With HSE06, we obtain for monoclinic Cs2KUSe4 (space group P2/m, no. 10) a calculated band gap of 1.67 eV.